Computed values

Q: What does PBE0-D3(BJ) give for the gas-phase reaction [PbF2]2 → 2 PbF2 (remark: not checked against measurements)?
A: The dissociation enthalpy at 298 K is 166.4 kJ/mol and the reaction entropy at 298 K and 1 bar is 167 J/(mol K).